Calculated properties

| formula | symmetry | system | method | remark | result |
|---|---|---|---|---|---|
| H adatom on Al/Ir-terminated IrAl(110) pre-dosed with N(CH3)2 at 2.9 nm⁻² | - | A = 1.02 nm² | optB88-vdW//rev-vdW-DF2 | the same calculation in rev-vdW-DF2 missed its lab check on clean surfaces | formation energy (against H2(g)) -0.67 eV; change in adsorption energy from the clean surface (positive if weaker) -0.10 eV |
| clean Pt(111) | - | recoil ejection of Pt from the surface, 0.80 nm² cell at 0 K, one run after an energy transfer of 7.781 eV knocks the outermost Pt outward along the normal, initially 9 Pt–Pt bonds to the surface | r2SCAN molecular dynamics | - | force pulling the Pt back (at 204.23 fs) 0.79 eV/Å; force pulling the Pt back (at 270.23 fs) 0.35 eV/Å |
| antipolar Pbca phase of ZrO2 with 6.25% cation-site La and 3.12% anion-site F substitution | - | zero pressure, one Zr30La2O62F2 SQS | r2SCAN+rVV10 | not checked against measurements | energy relative to the polar Pca21 phase -6.7 meV per formula unit |
| H-Ge(111) surface with each top Ge atom singly terminated | - | etch step (*Ge)SiHF2 + HF(g) + H2O(g) → *GeH + H2O(g) + SiHF3(g) (HF breaking the last Si-Ge back bond, with H2O as the proton's relay), in-plane cell area of 1.25 nm² | RPBE//r2SCAN+rVV10 | not checked against measurements; other bonds change too | reaction energy (from the separated reactants to the separated products) -1.34 eV; reaction energy (from the separated reactants to the adsorbed products, before desorption) -1.21 eV; desorption energy of both gaseous products -0.13 eV |
| HfO2 | Pca21 | C on O's site, on the O site with 4 Hf neighbours at a mean 2.18 Å, net spin 0 μB at charge +4 and 1 μB at charge +3, in a metastable form at charge +4 | HSE06 hybrid DFT | it has rearranged away from the named sites; such energies were too low in their lab check | vertical emission energy if radiative (electron capture at charge +4) 2.13 eV; vertical photoionization energy (electron release from charge +3) 5.17 eV; vertical emission energy if radiative (hole capture at charge +3) 0.92 eV; vertical photoionization energy (hole release from charge +4) 3.96 eV |
| amorphous In-Zn mixed oxide with a molar In-to-Zn ratio of 1:1 | - | In atom (bonded to 5 O; 2.60 Å from the defect) at interstitial H (charge +1; as a hydroxyl; nearest metals In at 2.6 Å, Zn at 2.6 Å, In at 2.6 Å, In at 2.7 Å and In at 3.2 Å) | LAK on r2SCAN geometries | such values missed their lab check, which had only other elements; a learned potential made the glass | quadrupole coupling C_Q of ¹¹⁵In -347 MHz |
| alpha-quartz SiO2 | P3221 | C on Si's site next to a vacancy of O, net spin 0 μB at charge -2 and 1 μB at charge -3, in a metastable form at charge -2 | HSE06 hybrid DFT | it has rearranged away from the named sites; an unsure charge correction; one vibration describes it poorly; from an extrapolated curve; such barriers missed their lab check, and real ones can be far lower | Marcus capture barrier (electron capture at charge -2) 0.66 eV |
| Cu(dmap) adsorbed on Al/Cu-terminated θ-CuAl2(101) | - | dmap: 1-dimethylamino-2-propoxide | RPBE//rev-vdW-DF2 | the same calculation in rev-vdW-DF2 missed its lab check | formation energy (against Cu(s), CH4(g), H2O(g), NH3(g) and H2(g)) 4.81 eV |
| third transition state in the aqueous cleavage of the Si-Si bond of Si(OH)3-Si(OH)3 (a cluster model of silicon) by water | - | 3 further explicit waters, in pure water, associative path; at this point: 3 H transfers | B3LYP-D4/C-PCM | - | Si-Si distance (bond to the leaving group) 3.864 Å; magnitude of the imaginary frequency 769 cm-1 |
| amorphous In-Ga mixed oxide with a molar In-to-Ga ratio of 1:5 | - | O atom (bonded to 4 Ga; 3.89 Å from the defect) at interstitial H (charge -1; as H on metal; nearest metals Ga at 1.6 Å, Ga at 1.7 Å, Ga at 2.7 Å, Ga at 3.1 Å and Ga at 3.1 Å) | r2SCAN meta-GGA | not checked against measurements; a learned potential made the glass; usually not the lowest form at this charge; without the cell's charged background, about 0.2 eV higher per unit of positive charge; with the core hole its sign may differ | initial-state O 1s binding-energy shift (relative to its element's mean in the defect-free film) 0.47 eV; initial-state O 1s binding-energy shift (relative to the same atom without the defect) -0.41 eV |
| amorphous oxide with a metal composition of In:Ga:Zn = 1:4:1 | - | O atom (bonded to 3 In; 2.46 Å from the defect) at an O vacancy (charge +2; the missing O was bonded to 3 In and 1 Ga; nearest metals In at 2.4 Å, In at 2.5 Å, In at 2.5 Å, Ga at 2.5 Å and Ga at 3.2 Å) | LAK on r2SCAN geometries | such values missed their lab check; a learned potential made the glass; includes a lasting rearrangement of the glass | quadrupole coupling C_Q of ¹⁷O 4.83 MHz |
| Ti adatom on a free-standing 1T-PtS2 monolayer with a nearest-neighbour S divacancy across the layer, one vacancy in the top and one in the bottom face | - | - | r2SCAN+rVV10 | not checked against measurements; may not be converged; the empty opening is metastable; a lower state that displaces an atom of the sheet isn't counted | barrier to pass through the sheet from its deepest site 0.47 eV |
| β-Si3N4 | - | Al–Si complex (Al_Si–Si_N), 3-fold Si-coordinated N site, mean distance 1.73 Å, total magnetic moment 1 μB for q = +3 and 0 μB for q = +2, metastable configuration for q = +3 | r2SCAN meta-GGA | it has rearranged away from the named sites; one charge is never the lowest (negative U); one charge would lose its carrier to a band; such barriers missed their lab check, and real ones can be far lower | classical capture barrier from the configuration-coordinate curves (hole capture at charge +2) 0.50 eV |
| A-type La2O3 | - | Sr–H complex (Sr_La–H_i), charge 0, C1 symmetry, local vibrational mode: the 3rd highest of 3, a bend or wag of H across its bond to O | RPBE at r2SCAN's lattice | may lie within the host's longitudinal optical band | harmonic wavenumber 583 cm-1 |
| amorphous oxide with a metal composition of In:Ga:Zn = 3:2:1 | - | O atom (bonded to 2 Ga and 2 Zn at 1.83 to 2.14 Å), defect-free, melt-quenched sample 8 | r2SCAN meta-GGA | such values missed their lab check; a learned potential made the glass | quadrupole coupling C_Q of ¹⁷O 3.64 MHz; field-gradient asymmetry η 0.76 |
| amorphous oxide with a metal composition of In:Ga:Zn = 10:1:1 | - | O atom (bonded to 2 In and 1 Ga; 2.94 Å from the defect) at an O vacancy with one H 2.7 Å away (charge -1; as H on metal; the missing O was bonded to 3 In; the metals nearest to the vacant site are Ga at 1.6 Å, In at 2.1 Å, In at 2.1 Å, In at 2.2 Å and In at 3.9 Å) | HSE06 on r2SCAN geometries | such values missed their lab check; a learned potential made the glass; it may ionize in a larger cell; metals trap two of the electrons, and in HSE06 such forms are almost never as stable as charge +1 | quadrupole coupling C_Q of ¹⁷O 4.28 MHz |